First-principles data

Task: estimate the DFT-PBEsol result for Sc2AlGa3As6 in P31m.
Answer: G_VRH 17.59 GPa, Hill Young's modulus EH 48.31 GPa, frequency of the highest optical mode at Γ in the computed cell 332.8 cm-1 and ΔE_mix vs. P3m1 AlGaAs2 and P3m1 ScGaAs2 14.36 meV/atom

Task: estimate the DFT-PBEsol result for Si5C3Ge2 in C2.
Answer: G_VRH 106.3 GPa, Hill Young's modulus EH 256.1 GPa, isotropic Poisson ratio (VRH) 0.204, Vickers hardness HV from an empirical formula 16.06 GPa and polycrystalline longitudinal sound velocity 8.627 km/s

Task: estimate the DFT-PBEsol result for AlGaNP in Pmn2_1, orthorhombic.
Answer: G_VRH 56.58 GPa, Hill Young's modulus EH 145.6 GPa, isotropic Poisson ratio (VRH) 0.287, Vickers hardness HV from an empirical formula 8.543 GPa, polycrystalline longitudinal sound velocity 6.983 km/s and S-wave velocity of the polycrystalline material 3.817 km/s

Q: What does PET-OMat-S (machine-learned potential) give for AlInN4ScY in Cm, monoclinic?
A: The G_VRH is 45.47 GPa, the Hill Young's modulus EH is 122.0 GPa, the frequency of the highest optical mode at Γ in the computed cell is 635.8 cm-1, the isotropic Poisson ratio (VRH) is 0.342, the polycrystalline longitudinal sound velocity is 6.375 km/s and the S-wave velocity of the polycrystalline material is 3.124 km/s.

Task: estimate the MACE-MPA-0+D3(BJ) (machine-learned potential) result for Ge2O8SiSn in P-1, triclinic.
Answer: G_VRH 131.9 GPa, Hill Young's modulus EH 337.8 GPa, frequency of the highest optical mode at Γ in the computed cell 768.8 cm-1, isotropic Poisson ratio (VRH) 0.281, polycrystalline longitudinal sound velocity 8.213 km/s and S-wave velocity of the polycrystalline material 4.534 km/s

Q: What does PET-OMAD-S (machine-learned potential) give for AlAsGa2NP in C222_1, orthorhombic?
A: The G_VRH is 58.47 GPa, the Hill Young's modulus EH is 146.3 GPa, the frequency of the highest optical mode at Γ in the computed cell is 587.7 cm-1, the ΔE_mix vs. I-4m2 Ga2AlAs2P and I-4m2 Ga2AlN2P is 42.17 meV/atom, the isotropic Poisson ratio (VRH) is 0.251 and the Vickers hardness HV from an empirical formula is 8.829 GPa.

Q: What does DFT-PBE give for AlN3ScY in Cc, monoclinic?
A: The G_VRH is 52.66 GPa, the Hill Young's modulus EH is 140.4 GPa and the frequency of the highest optical mode at Γ in the computed cell is 685.5 cm-1.

Task: estimate the PBE+D3(BJ) result for Br6GeZn in R3, rhombohedral.
Answer: G_VRH 9.04 GPa, Hill Young's modulus EH 22.96 GPa, elastic modulus C11 45.12 GPa, elastic modulus C12 17.65 GPa and elastic modulus C13 4.14 GPa